{"compound": "In₂BrI", "space_group": "Amm2", "system": "2D slab, 2-layer slab", "method": "rev-vdW-DF2", "remark": "doubtful", "electron affinity [eV]": 3.33}
{"compound": "Mo₂SeS₃", "space_group": "Cm", "system": "2D slab, 2-layer slab", "method": "vdW-DF-C09", "remark": "doubtful", "electron affinity [eV]": 4.33}